Simulation summary

Formula; Symmetry; System; Method; on-site force constant of N along the softest direction [eV/Å²]; on-site force constant of N along the intermediate principal axis [eV/Å²]; Maximum principal value of the onsite force-constant tensor Φ_ii of the nitrogen atom [eV/Å²]
bixbyite In2O3; Ia-3; N on O's site, charge -1; DFT-PBEsol; 12.3; 13.3; 21.2